Calculated properties

monoclinic InSe, P = 0.5 GPa / PBEsol+D3 (remark: doubtful: this method may have relaxed the cell to another structure than the given one) / lowest zone-center optical phonon frequency (negative if imaginary) 23.47 cm-1